r2SCAN+U gives Ir8Ni7CdLa16O48 in P-1 a mass density of 8.32 g cm⁻³ and an energy above the lowest-energy combination of other phases of 8 meV atom⁻¹. r2SCAN gives MgCaS2 in P3m1 a net magnetic moment μ of 0.00 Bohr magnetons per atom.